Relaxed structures from a DFT study of interstitial F at the As core of the 90° Shockley partial in GaAs (F-43m)

They can include metastable forms and reference structures, such as a clean host or a free molecule. Learned potentials proposed many of the starting structures, and made any amorphous part.

The defect in the dipole's cell (As288FGa288, charge -1), relaxed in r2SCAN:
577
Lattice="19.6274 -19.6999 0.0151 21.968 19.6999 -0.0305 0 0 16.0337" pbc="T T T"
Ga 22.721 -15.996 0.01
As 15.678 -13.533 0.009
As 22.624 -13.539 0.007
Ga 17.999 -12.712 0.011
As 17.969 -10.251 0.008
As 10.988 -10.234 0.022
Ga 20.288 -9.435 0.006
As 20.323 -6.978 0.006
As 27.204 -6.984 -0.001
Ga 22.639 -6.151 0.002
Ga 29.508 -6.184 0.018
Ga 8.595 -6.111 0.017
Ga 15.706 -6.134 0
As 8.502 -3.655 0.017
As 22.761 -3.698 0
As 29.574 -3.724 0.014
Ga 3.807 -2.863 0.015
Ga 18.192 -2.867 -0.001
As 18.535 -0.424 -0.001
Ga 1.102 0.416 0.022
As 35.435 2.82 0.001
As 21.149 2.865 -0.005
Ga 16.644 3.747 -0.001
Ga 23.485 3.701 -0.008
Ga 37.744 3.704 -0.011
As 30.617 6.142 0.034
As 16.713 6.183 0.005
As 23.586 6.159 -0.004
Ga 19.007 6.987 -0.003
Ga 25.915 6.976 -0.001
Ga 32.947 6.98 0.001
As 12.133 9.409 -0.014
As 19.025 9.434 0.003
As 25.949 9.439 -0.002
Ga 14.429 10.205 0.026
Ga 21.321 10.263 -0.006
Ga 28.273 10.267 0.01
As 21.28 12.718 -0.009
As 28.246 12.731 -0.006
Ga 16.687 13.463 -0.012
Ga 23.582 13.545 -0.012
As 23.471 16 -0.021
Ga 18.842 16.8 -0.021
As 3.444 -0.414 0.078
Ga 7.907 0.399 0.057
Ga 30.594 3.657 0.069
As 14.403 12.643 0.07
Ga 31.894 -2.988 0.236
Ga 13.888 0.617 0.268
As 32.527 -0.621 0.814
Ga 11.644 0.609 1.3
As 34.797 -0.646 1.771
Ga 12.179 -6.045 1.943
As 12.24 -3.564 1.851
Ga 24.357 0.384 1.863
As 10.97 2.931 1.893
Ga 8.704 7.011 1.944
As 16.978 -16.818 2.01
Ga 19.282 -15.987 2.015
As 19.169 -13.534 2.012
As 26.046 -13.506 1.987
Ga 14.469 -12.745 2.015
Ga 21.475 -12.715 2.009
As 14.467 -10.26 2.009
As 21.44 -10.261 2.006
As 28.306 -10.258 1.987
Ga 30.615 -9.506 2
Ga 9.818 -9.381 2.03
Ga 16.801 -9.432 2.014
Ga 23.741 -9.432 2.006
As 30.606 -7.079 2.007
As 16.84 -6.964 2.018
As 23.769 -6.983 2.004
As 9.829 -6.89 2.017
Ga 19.177 -6.152 2.011
Ga 26.072 -6.168 1.999
As 5.023 -3.666 2.027
As 19.304 -3.693 2.016
As 26.151 -3.717 1.982
Ga 35.126 -3.065 2.023
Ga 21.641 -2.857 1.996
Ga 28.454 -2.931 2.009
Ga 14.685 -2.807 1.978
As 28.787 -0.485 1.969
As 21.979 -0.413 1.982
Ga 17.502 0.409 2.03
Ga 39.258 0.427 1.965
As 24.64 2.85 1.981
As 4.237 2.872 1.998
As 17.72 2.866 2.003
Ga 34.134 3.566 2.007
Ga 20.025 3.693 2
Ga 27.003 3.668 1.992
Ga 6.492 3.754 1.959
Ga 13.213 3.818 1.967
As 20.132 6.15 2.002
As 27.091 6.142 1.999
As 34.102 6.074 1.993
As 13.272 6.237 2
Ga 15.577 6.982 2.009
Ga 22.44 6.984 2.001
Ga 29.439 6.957 2.039
As 15.582 9.417 2.025
As 22.473 9.443 2.001
As 29.462 9.443 2.017
Ga 17.872 10.238 2.007
Ga 24.787 10.273 2
As 17.831 12.685 2.007
As 24.76 12.734 1.996
Ga 20.114 13.524 1.997
Ga 27.078 13.573 2.001
As 20.001 15.977 1.984
Ga 22.28 16.817 1.98
As 21.949 19.273 1.983
Ga 32.892 -6.304 2.121
Ga 7.344 -2.789 2.064
As 15.211 -0.399 2.059
Ga 4.646 0.424 2.065
As 31.698 2.772 2.128
As 7.029 -0.336 2.202
As 32.862 -3.877 2.254
Ga 31.039 0.376 2.468
As 11.754 -0.359 3.631
Ga 11.191 -2.747 3.912
As 38.083 -0.431 3.924
Ga 27.628 0.409 3.891
Ga 35.704 0.41 3.891
Ga 9.859 3.801 3.922
As 9.847 6.232 3.94
As 20.437 -16.824 4.017
Ga 22.73 -15.995 4.02
As 15.676 -13.543 4.014
As 22.619 -13.545 4.013
Ga 17.998 -12.718 4.014
Ga 24.91 -12.722 4.007
As 10.982 -10.259 4.026
As 17.972 -10.259 4.012
As 24.866 -10.276 4.007
Ga 27.161 -9.476 3.997
Ga 13.304 -9.385 4.004
Ga 20.291 -9.44 4.01
As 20.329 -6.983 4.009
As 27.158 -7.044 4.003
As 13.323 -6.896 3.983
Ga 29.467 -6.331 4.011
Ga 22.642 -6.151 4.005
Ga 15.681 -6.108 4.02
Ga 8.672 -5.996 4.028
As 29.457 -3.918 3.996
As 36.247 -3.785 4.049
As 22.762 -3.697 3.999
As 15.777 -3.642 4.029
As 8.698 -3.489 4.031
Ga 3.781 -2.875 4.018
Ga 25.081 -2.873 3.991
Ga 18.161 -2.849 4.016
As 3.439 -0.421 4.016
As 25.331 -0.419 3.958
Ga 1.12 0.421 3.993
Ga 14.053 0.395 4.045
Ga 20.876 0.415 4.012
As 28.15 2.831 4.018
As 14.287 2.868 3.955
As 21.159 2.868 4
As 35.413 2.854 3.992
As 7.574 2.998 3.988
Ga 16.583 3.681 4
Ga 23.495 3.692 3.983
Ga 37.748 3.697 3.977
As 16.683 6.136 4.011
As 23.6 6.158 3.997
Ga 32.94 6.946 4.005
Ga 12.137 7.016 4.001
Ga 18.984 6.957 4.004
Ga 25.929 6.99 3.997
As 12.129 9.442 4.008
As 19.012 9.41 4.007
As 25.97 9.461 4.001
Ga 14.44 10.189 4.04
Ga 21.309 10.249 4.004
Ga 28.3 10.309 4.011
As 21.271 12.705 4
As 28.305 12.792 4.001
Ga 16.692 13.469 4.027
Ga 23.571 13.534 3.996
As 23.453 15.988 3.987
Ga 18.854 16.816 3.986
As 18.524 -0.407 4.074
Ga 30.577 3.612 4.123
As 30.596 6.102 4.072
As 14.424 12.616 4.083
Ga 31.665 -3.039 4.253
Ga 8.069 0.609 4.288
As 31.15 -0.637 4.798
Ga 10.307 0.599 5.325
As 28.836 -0.623 5.751
As 34.775 -0.482 5.935
Ga 39.253 0.419 5.932
As 10.941 2.922 5.904
As 16.957 -16.825 6.016
Ga 19.269 -15.997 6.02
As 19.161 -13.541 6.021
As 26.045 -13.504 6.024
Ga 14.507 -12.702 6.018
Ga 21.469 -12.723 6.019
As 21.432 -10.267 6.017
As 28.309 -10.261 6
As 14.485 -10.233 6.005
Ga 30.611 -9.485 6.029
Ga 9.817 -9.39 6.029
Ga 16.816 -9.423 6.014
Ga 23.734 -9.443 6.009
As 30.604 -7.056 6.038
As 16.855 -6.963 6.009
As 23.756 -6.994 6.011
As 9.827 -6.898 6.028
Ga 19.189 -6.151 6.012
Ga 26.061 -6.203 6.009
Ga 12.174 -6.05 6.007
As 26.125 -3.758 6.009
As 4.997 -3.695 6.015
As 19.317 -3.697 6.007
As 12.227 -3.563 6.004
Ga 28.424 -3.028 5.984
Ga 21.655 -2.865 6.005
Ga 35.076 -2.947 6.024
Ga 7.304 -2.808 6.013
As 21.984 -0.418 6.014
Ga 24.303 0.433 5.988
As 4.233 2.877 6.012
As 17.698 2.863 6.01
As 24.622 2.88 6.004
Ga 13.233 3.71 5.968
Ga 20.017 3.683 6.001
Ga 26.979 3.698 5.995
Ga 34.235 3.687 6.036
Ga 6.498 3.755 6.017
As 20.125 6.144 6.008
As 13.258 6.16 5.989
As 27.078 6.161 6.011
As 34.154 6.152 6.01
Ga 8.71 7.001 5.962
Ga 15.557 6.954 6.018
Ga 22.438 6.971 6
Ga 29.422 6.975 6.047
As 15.576 9.395 6.04
As 22.47 9.432 6.006
As 29.456 9.454 6.022
Ga 17.871 10.213 6.015
Ga 24.783 10.258 6.004
As 17.842 12.658 6.018
As 24.75 12.718 5.999
Ga 20.117 13.526 6.005
Ga 27.064 13.551 5.997
As 20.008 15.984 5.995
Ga 22.288 16.826 5.993
As 21.977 19.286 5.968
Ga 32.9 -6.294 6.096
Ga 14.64 -2.78 6.055
As 6.747 -0.399 6.094
Ga 4.466 0.414 6.054
Ga 17.323 0.418 6.067
As 32.866 -3.862 6.179
As 14.929 -0.331 6.196
As 31.909 2.823 6.152
Ga 32.546 0.437 6.478
As 10.197 -0.386 7.635
Ga 10.813 -2.773 7.912
As 25.499 -0.419 7.935
Ga 27.896 0.413 7.874
Ga 35.924 0.386 7.893
Ga 9.873 3.77 7.924
As 20.431 -16.825 8.026
Ga 22.722 -15.996 8.026
As 15.679 -13.531 8.027
As 22.624 -13.539 8.023
Ga 18.001 -12.709 8.028
Ga 24.907 -12.679 8.016
As 10.98 -10.25 8.038
As 17.97 -10.249 8.024
As 24.879 -10.236 8.015
Ga 13.314 -9.414 8.014
Ga 20.29 -9.433 8.022
Ga 27.184 -9.437 8.004
As 20.325 -6.975 8.022
As 27.202 -6.991 8.015
As 13.354 -6.941 7.99
Ga 22.644 -6.151 8.018
Ga 29.507 -6.2 8.034
Ga 8.594 -6.112 8.033
Ga 15.703 -6.138 8.016
As 36.225 -3.796 8.012
As 8.501 -3.656 8.033
As 15.831 -3.683 8.011
As 22.764 -3.692 8.016
As 29.564 -3.743 8.028
Ga 3.808 -2.863 8.032
Ga 18.191 -2.869 8.015
Ga 25.084 -2.861 8.008
As 18.529 -0.424 8.014
As 38.224 -0.437 7.968
Ga 1.103 0.416 8.041
Ga 20.849 0.42 7.995
As 35.444 2.825 8.022
As 7.629 2.879 7.998
As 21.144 2.869 8.011
As 28.184 2.856 7.977
As 14.361 2.999 8.006
Ga 16.644 3.747 8.016
Ga 23.476 3.705 8.007
Ga 37.754 3.709 8.006
As 30.601 6.107 8.046
As 9.842 6.203 7.96
As 16.713 6.182 8.023
As 23.584 6.161 8.013
Ga 12.14 6.976 7.991
Ga 19.008 6.986 8.015
Ga 25.914 6.977 8.016
Ga 32.939 6.958 8.016
As 12.135 9.406 8.002
As 19.025 9.432 8.023
As 25.947 9.439 8.014
Ga 14.431 10.202 8.044
Ga 21.322 10.261 8.012
Ga 28.272 10.266 8.025
As 21.281 12.717 8.01
As 28.245 12.73 8.01
Ga 16.687 13.462 8.011
Ga 23.582 13.545 8.005
As 23.472 16 7.997
Ga 18.846 16.798 8
As 3.445 -0.413 8.096
Ga 7.907 0.399 8.073
Ga 30.587 3.618 8.099
As 14.404 12.641 8.089
Ga 31.875 -3.016 8.24
Ga 13.888 0.617 8.285
As 32.433 -0.627 8.754
Ga 11.644 0.609 9.317
As 34.723 -0.612 9.777
As 12.24 -3.565 9.867
As 28.788 -0.474 9.936
Ga 24.312 0.424 9.945
As 10.97 2.931 9.91
As 16.984 -16.816 10.027
Ga 19.287 -15.985 10.031
As 19.171 -13.532 10.028
As 26.046 -13.507 10.004
Ga 14.471 -12.744 10.033
Ga 21.477 -12.714 10.025
As 14.466 -10.26 10.026
As 21.441 -10.259 10.023
As 28.307 -10.26 10.004
Ga 30.617 -9.513 10.015
Ga 9.817 -9.383 10.045
Ga 16.801 -9.432 10.031
Ga 23.743 -9.432 10.023
As 30.608 -7.088 10.02
As 16.84 -6.964 10.035
As 23.77 -6.981 10.021
As 9.828 -6.892 10.032
Ga 19.178 -6.152 10.028
Ga 26.076 -6.174 10.017
Ga 12.178 -6.046 9.959
As 5.024 -3.666 10.043
As 19.305 -3.692 10.032
As 26.165 -3.718 10.013
Ga 35.104 -3.033 10.033
Ga 21.643 -2.86 10.018
Ga 28.469 -2.933 10.029
Ga 14.685 -2.807 9.994
As 21.96 -0.411 9.996
Ga 17.502 0.409 10.049
Ga 39.262 0.429 9.995
As 4.237 2.872 10.015
As 17.719 2.866 10.02
As 24.637 2.872 10.002
Ga 34.152 3.57 10.029
Ga 20.024 3.693 10.021
Ga 27.013 3.67 10.012
Ga 6.492 3.753 9.976
Ga 13.214 3.818 9.985
As 20.131 6.149 10.02
As 27.089 6.142 10.014
As 34.101 6.074 10.013
As 13.272 6.237 10.018
Ga 8.704 7.01 9.96
Ga 15.577 6.982 10.027
Ga 22.44 6.982 10.021
As 15.582 9.418 10.045
As 22.474 9.442 10.019
As 29.462 9.439 10.029
Ga 17.871 10.239 10.026
Ga 24.787 10.273 10.017
As 17.83 12.687 10.028
As 24.76 12.734 10.012
Ga 20.114 13.523 10.015
Ga 27.078 13.573 10.018
As 20.002 15.976 10.004
Ga 22.281 16.817 9.999
As 21.952 19.273 10.004
Ga 32.891 -6.3 10.136
Ga 7.344 -2.789 10.08
As 15.211 -0.399 10.076
Ga 4.648 0.424 10.082
Ga 29.436 6.952 10.055
As 7.031 -0.336 10.219
As 31.705 2.771 10.153
As 32.852 -3.871 10.267
Ga 31.031 0.39 10.482
As 11.754 -0.359 11.648
Ga 11.192 -2.747 11.928
As 38.065 -0.431 11.938
Ga 27.601 0.413 11.858
Ga 35.67 0.4 11.946
Ga 9.859 3.801 11.94
As 20.439 -16.824 12.035
Ga 22.73 -15.995 12.038
As 15.678 -13.541 12.032
As 22.619 -13.545 12.03
Ga 18 -12.717 12.03
Ga 24.91 -12.722 12.023
As 10.982 -10.254 12.042
As 17.973 -10.258 12.029
As 24.865 -10.277 12.024
Ga 27.161 -9.478 12.013
Ga 13.306 -9.382 12.021
Ga 20.292 -9.44 12.027
As 20.328 -6.983 12.026
As 27.158 -7.046 12.023
As 13.324 -6.893 11.999
Ga 29.47 -6.342 12.022
Ga 22.641 -6.151 12.023
Ga 15.681 -6.106 12.037
Ga 8.673 -5.996 12.043
As 29.467 -3.931 12.011
As 22.76 -3.697 12.02
As 15.777 -3.641 12.045
As 8.699 -3.489 12.047
Ga 3.782 -2.875 12.036
Ga 25.078 -2.874 12.015
Ga 18.161 -2.849 12.034
As 3.442 -0.421 12.033
As 25.313 -0.417 11.991
Ga 1.125 0.421 12.011
Ga 20.878 0.416 12.045
As 28.15 2.828 12.038
As 14.287 2.869 11.972
As 21.158 2.868 12.02
As 35.425 2.854 12.01
As 7.574 2.999 12.005
Ga 16.583 3.68 12.018
Ga 23.494 3.691 12.02
Ga 37.755 3.698 11.992
As 16.683 6.136 12.029
As 9.847 6.232 11.957
As 23.601 6.158 12.018
Ga 12.138 7.017 12.019
Ga 18.984 6.957 12.023
Ga 25.928 6.992 12.016
Ga 32.943 6.952 12.026
As 12.129 9.443 12.027
As 19.013 9.409 12.024
As 25.97 9.463 12.015
Ga 21.31 10.248 12.022
Ga 28.301 10.308 12.025
As 21.271 12.704 12.018
As 28.306 12.792 12.015
Ga 16.685 13.485 12.04
Ga 23.571 13.533 12.013
As 23.454 15.987 12.004
Ga 18.846 16.819 12.001
As 36.232 -3.766 12.058
As 18.525 -0.407 12.092
Ga 14.054 0.395 12.062
Ga 30.577 3.627 12.147
As 30.596 6.112 12.086
Ga 14.438 10.195 12.057
As 14.42 12.624 12.101
Ga 31.669 -3.029 12.272
Ga 8.069 0.609 12.305
As 31.12 -0.638 12.786
Ga 10.308 0.599 13.343
As 28.784 -0.691 13.664
Ga 39.25 0.417 13.944
As 10.941 2.922 13.921
As 16.957 -16.826 14.034
Ga 19.268 -15.998 14.037
As 19.16 -13.542 14.038
As 26.044 -13.504 14.041
Ga 14.516 -12.688 14.035
Ga 21.468 -12.725 14.036
As 21.429 -10.27 14.035
As 28.309 -10.26 14.018
As 14.491 -10.222 14.022
Ga 30.61 -9.481 14.047
Ga 9.818 -9.385 14.046
Ga 16.821 -9.417 14.031
Ga 23.731 -9.447 14.026
As 16.856 -6.96 14.026
As 23.749 -7.001 14.029
As 9.828 -6.895 14.045
Ga 26.051 -6.206 14.028
Ga 19.19 -6.15 14.029
Ga 12.175 -6.047 14.024
As 26.098 -3.768 14.039
As 4.998 -3.696 14.032
As 19.316 -3.697 14.024
As 12.228 -3.561 14.021
Ga 28.401 -3.076 13.997
Ga 21.652 -2.862 14.03
Ga 35.071 -2.91 14.037
Ga 7.304 -2.808 14.03
As 34.663 -0.47 13.954
As 21.996 -0.421 14.034
As 4.233 2.877 14.03
As 17.699 2.862 14.028
As 24.623 2.86 14.027
Ga 13.233 3.711 13.986
Ga 20.019 3.682 14.023
Ga 26.966 3.703 14.011
Ga 34.259 3.716 14.041
Ga 6.498 3.756 14.035
As 20.127 6.143 14.026
As 13.258 6.161 14.007
As 27.08 6.166 14.024
As 34.168 6.176 14.028
Ga 8.709 7.002 13.979
Ga 15.556 6.956 14.034
Ga 22.439 6.972 14.021
As 22.471 9.432 14.023
As 29.457 9.46 14.037
Ga 17.869 10.217 14.028
Ga 24.785 10.258 14.021
As 17.839 12.662 14.027
As 24.75 12.718 14.016
Ga 20.115 13.528 14.02
Ga 27.065 13.55 14.014
As 20.004 15.985 14.008
Ga 22.285 16.826 14.007
As 21.975 19.286 13.981
As 30.602 -7.052 14.056
Ga 32.895 -6.282 14.114
Ga 14.641 -2.779 14.072
As 6.748 -0.399 14.111
Ga 4.467 0.414 14.072
Ga 17.326 0.417 14.088
Ga 24.338 0.395 14.085
Ga 29.425 6.983 14.069
As 15.575 9.398 14.056
As 32.868 -3.851 14.201
As 14.931 -0.33 14.213
As 31.94 2.905 14.152
Ga 32.344 0.509 14.599
As 10.197 -0.386 15.652
F 30.424 0.76 15.678
Ga 28.455 0.507 15.814
Ga 10.814 -2.772 15.929
Ga 35.905 0.374 15.865
Ga 9.873 3.77 15.941
As 20.43 -16.825 16.044
Ga 24.907 -12.677 16.033
As 24.88 -10.234 16.032
Ga 13.319 -9.404 16.032
Ga 27.185 -9.431 16.021
As 13.357 -6.934 16.007
As 36.225 -3.799 16.016
As 15.832 -3.68 16.028
Ga 25.061 -2.8 16.026
As 25.638 -0.423 15.962
As 38.213 -0.437 15.971
Ga 20.86 0.412 16.016
As 7.629 2.879 16.015
As 28.199 2.929 15.991
As 14.361 2.999 16.023
As 9.841 6.204 15.977
Ga 12.139 6.979 16.008
